First-principles data

[transition-state theory on HSE06-D3(BJ)//r2SCAN+rVV10 (no better than guessing on published processes)] amorphous Si3N4 with 4.3 NH2/nm² and 4.3 NH/nm² vs amorphous SiO2 with 4.1 OH/nm², initial uptake of HfCl4 after the inhibitor (dimethylamino)trimethylsilane (100 Pa; a layer with a one-molecule gap in each cell wherever it stays), p_precursor = 10 Pa (remark: r2SCAN+rVV10 missed its lab check on sticking probabilities; first steps on ideal surfaces, not a film's selectivity; one patch of a glass that a learned potential made; the slab has a lower form; this approach missed its lab check on selectivity; uptake on Si3N4 may be too high; uptake on SiO2 may be too high): log10 of the relative uptake rate, Si3N4 vs. SiO2, at 150 °C = 1.0, log10 of the relative uptake rate, Si3N4 vs. SiO2, at 250 °C = 1.7